- Pd3Bi2S2 in C2/m: HSE06 + spin-orbit coupling intrinsic conductivity normalised by the scattering time τ along the axis of highest σ at 300 K 260 ×10¹⁸ per Ω m s, intrinsic conductivity normalised by the scattering time τ along the axis of highest σ at 600 K 260 ×10¹⁸ per Ω m s, intrinsic conductivity normalised by the scattering time τ along the axis of highest σ at 900 K 250 ×10¹⁸ per Ω m s, undoped electrical conductivity over relaxation time along the second principal axis at 300 K 200 ×10¹⁸ per Ω m s, undoped electrical conductivity over relaxation time along the second principal axis at 600 K 190 ×10¹⁸ per Ω m s, undoped electrical conductivity over relaxation time along the second principal axis at 900 K 190 ×10¹⁸ per Ω m s
- Rb3OI in P63/mmc: r²SCAN+rVV10 first moment of the normalized rubidium partial phonon density of states 71 cm^-1, first moment of the normalized oxygen partial phonon density of states 247 cm^-1, first moment of the normalized iodine partial phonon density of states 49 cm^-1